First-principles data

| formula | case | functional | remark | result |
|---|---|---|---|---|
| bare Rh(111) surface | N atom (bonded to H, and to 3 Rh of the surface) of intact adsorbed NH, coverage 1.01 × 10¹⁴ cm⁻² | r²SCAN+rVV10 | - | d(N–H) 1.02 angstrom; closest N–Rh contact distance to the surface 1.96 angstrom; longest adsorbate–surface N–Rh bond 1.97 angstrom; height above the topmost non-hydrogen atom of the adsorbate-free surface 1.3 angstrom |
| β-Si3N4(0001) surface with 6.0 NH2 and 6.0 NH groups per nm² | surface N atom (bonded to H and Si, and to Sb of the adsorbate; accepting an H bond from N, donating an H bond to N; level with the adsorbate-free surface's top heavy atom) beside the adsorbed product of the step N-H* + Sb(OEt)3 → N-Sb(OEt)2* + EtOH, coverage 0.67 × 10¹⁴ cm⁻² | r²SCAN+rVV10 | the product may have lower forms | d(N–H) 1.02 angstrom; d(N–Si) 1.72 angstrom; N–Sb bond length to the adsorbate 1.99 angstrom; accepted H-bond length (H···acceptor, N donor) 2.38 angstrom; H···N hydrogen-bond length (as donor) 2.15 angstrom |
| Ru(0001)-(1×1)-H with H in all fcc hollows | N atom (in a molecule with no bond to the surface; bonded to 2 H and C) of intact adsorbed aniline, coverage 0.99 × 10¹⁴ cm⁻² | r²SCAN+rVV10 | - | d(N–H) 1.01 angstrom; d(N–C) 1.37 angstrom; height above the topmost non-hydrogen atom of the adsorbate-free surface 3.5 angstrom |
| clean (0001)-oriented α-Al2O3 surface | N atom (bonded to 2 H and C, and to Al of the surface) of intact adsorbed MeNH2, coverage 0.73 × 10¹⁴ cm⁻² | r²SCAN+rVV10 | - | d(N–H) 1.02 angstrom; d(N–C) 1.49 angstrom; N–Al bond length to the surface 1.96 angstrom; height above the topmost non-hydrogen atom of the adsorbate-free surface 2.3 angstrom |
| pristine GaN(10-10) | surface N atom (bonded to H and 3 Ga; level with the adsorbate-free surface's top heavy atom) beside reacted HCOOH (split into CHO2 (on Ga) and H (on N)), coverage 1.01 × 10¹⁴ cm⁻² | r²SCAN+rVV10 | other products may be lower | d(N–H) 1.02 angstrom; d_min(N–Ga) 1.89 angstrom; maximum N–Ga bond length 1.99 angstrom |
| GaP | hydrogen-nitrogen pair (H_i–N_P), defect charge 0, point group C3v | PBEsol at r²SCAN's lattice | - | bond length r(N–H) at the defect centre (64-site cell, one-point Brillouin-zone sampling) 1.059 angstrom |